DFT results

KGeSb in P6_3mc
functional: r2SCAN+SOC
volume: 32 Å^3/atom

Hf2ZnN in R-3m, (0001) biaxial strain, ε = -1.2%
functional: optB86b-vdW
volume: 15 Å^3/atom

La3RuZn2 in P4/mmm
functional: vdW-DF-cx
volume: 24 Å^3/atom

Sr4Zn in I4/m
functional: optB88-vdW
volume: 43 Å^3/atom